Computed values

## B$_{2}$Nb (space group P6/mmm), Na$_{\mathrm{i}}$
PBEsol on r2SCAN geometries results
remark: not checked against measurements; it pushes an atom of B off its site
solution energy of Na relative to bulk Na: 11.72 eV

## Pt2Si (space group I4/mmm), free-standing 1.09 nm diameter [100] nanowire, 24 atoms per repeat, as Pt16Si8, 300 K, current along the wire
RPBE on rescaled r2SCAN geometries results
remark: not checked against measurements
ballistic Landauer conductance: 8.24 G₀
ballistic conductance per unit cross-sectional area: 0.662 ×10¹⁵ S/m²
bulk-normalized ballistic conductance per area: 1.36
CRTA conductivity divided by the bulk value at identical τ: 0.647